Formula & Symmetry & System & Functional & Result \\
\hline
V3GaO6 & R3, No. 146 & same cell size and shape as ScV3O6 & LDA & density of states N(E) averaged over approximately EF ± 0.2 eV 0.859 states/eV per atom; spin polarization near EF 95.46 %; maximum spin magnetic moment on a single atom 1.883 μB \\
Si3C & C2/m, No. 12 & -0.75% (001) biaxial strain & HSE & density of states N(E) averaged over approximately EF ± 0.2 eV 0.124 states/eV per atom; E_strained − E_unstrained 1.126 meV atom⁻¹; average in-plane stress (tensile positive) -1.542 GPa \\